Calculated properties

P at an interstitial site in 4H-SiC [No. 186] (4H, q = +3) was studied in r2SCAN meta-GGA, where its P–C distance to the 3 nearest C neighbors equals 1.81 Å, its spring constant along the P–C axis for each of the 3 nearest C atoms equals 10.9 eV/Å², its P–Si distance to the 3 nearest Si neighbors equals 2.34 Å, its spring constant along the P–Si axis for each of the 3 nearest Si atoms equals 7.9 eV/Å², its interatomic distance r between P and its 4th–6th closest Si atoms equals 2.37 Å and its k_stretch(P–Si) for the 4th–6th nearest Si equals 9.3 eV/Å².